Simulation summary

Q: What does DFT-r2SCAN give for InGaB2N4 (#121) (biaxial ε∥ = -0.8%, (110) plane) (remark: without LO-TO splitting)?
A: The maximum zone-center phonon frequency (no LO-TO splitting) is 917 cm-1.

Experiment gives AlN (wurtzite, P63mc) at ambient pressure a band gap of 6.23 eV (direct).
Q: What does DFT-HSE06 give for aluminum nitride (#160) (pressurized to 5 GPa)?
A: The calculated energy gap is 5.16 eV.

Q: What does r2SCAN+D3(BJ)-ATM give for Ba4Ge2SeS7 (#1)?
A: The orientationally averaged electronic relative permittivity εr,∞ is 4.685 and the zero-frequency electronic refractive index (directional average) is 2.165.

Q: What does DFT-PBEsol give for CaAg2Ge2 (I4/mmm) (+2% uniaxial strain along [110], other dimensions held) (remark: without LO-TO splitting)?
A: The maximum zone-center phonon frequency (no LO-TO splitting) is 251 cm-1.

Task: estimate the AM05 result for 2H-aluminum phosphide (pressurized to 1.5 GPa).
Answer: volume 20.2 Å³ per atom

Task: estimate the r2SCAN+D3(BJ) result for 3R-molybdenum diselenide (-0.8% uniaxial deformation along [0001]).
Answer: volume 20.3 Å³ per atom

Task: estimate the DFT-r2SCAN result for Ta4CN3 (#6).
Answer: calculated energy gap 0.00 eV

Q: What does DFT-r2SCAN give for CaMgAgY (F-43m) (+3.6% uniaxial strain along [110], other dimensions held)?
A: The density of states within about 0.2 eV of the Fermi energy is 0.760 states/eV per atom, the ⟨vF⟩ is 4.563 10⁵ m/s, the strain energy is 7.524 meV atom⁻¹ and the uniaxial stress (tension positive) is 2.482 GPa.